First-principles data

(NbₓBi₁₋ₓ)₂O₅ (x = 0.625) (space group C2/c, No. 15), random solid solution / r2SCAN / average first-neighbour Nb–O interatomic distance: 2.02 Å / average first-neighbour Bi–O interatomic distance: 2.10 Å
Co0.5Ir0.5Al (space group Pm-3m), random alloy / r2SCAN / average first-neighbour Co–Al interatomic distance: 2.51 Å / average first-neighbour Ir–Al interatomic distance: 2.56 Å
Te0.867S0.133 (space group P3121), random alloy / r²SCAN+rVV10 / average first-neighbour Te–Te interatomic distance: 2.84 Å / average first-neighbour Te–S interatomic distance: 2.50 Å / average first-neighbour S–S interatomic distance: 2.05 Å
YScO₃ (space group Ia3̄, No. 206), random solid solution / r2SCAN / average first-neighbour Y–O interatomic distance: 2.26 Å / average first-neighbour Sc–O interatomic distance: 2.15 Å
Sn0.486Ba0.514Te (space group Fm-3m), random alloy / r²SCAN+rVV10 / average first-neighbour Sn–Te interatomic distance: 3.29 Å / average first-neighbour Ba–Te interatomic distance: 3.45 Å
Sc₂Ge₀.₇Si₁.₃O₇ (space group C2/m, No. 12), random solid solution / r2SCAN / average first-neighbour Ge–O interatomic distance: 1.74 Å / average first-neighbour Si–O interatomic distance: 1.63 Å
(FeₓTi₁₋ₓ)₂O₃ (x = 0.75) (space group R3̄c, No. 167), random solid solution / r²SCAN+U / average first-neighbour Fe–O interatomic distance: 2.07 Å / average first-neighbour Ti–O interatomic distance: 1.99 Å
In0.25Ga0.75Se (space group R3m), random alloy / r²SCAN+rVV10 / average first-neighbour In–In interatomic distance: 2.74 Å / average first-neighbour In–Ga interatomic distance: 2.59 Å / average first-neighbour In–Se interatomic distance: 2.63 Å / average first-neighbour Ga–Ga interatomic distance: 2.45 Å / average first-neighbour Ga–Se interatomic distance: 2.46 Å